| Crystal | System | Functional | Length of the new Zr-O bond in the product [Å] |
|---|---|---|---|
| hydroxylated monoclinic ZrO2(-111) with 4.5 bridging OH/nm² | reaction O-H* + Zr(NMe2)4 → O-Zr(NMe2)3* + HNMe2 (first ligand exchange), 1.33 nm² slab cell | r2SCAN+rVV10 | 2.22 |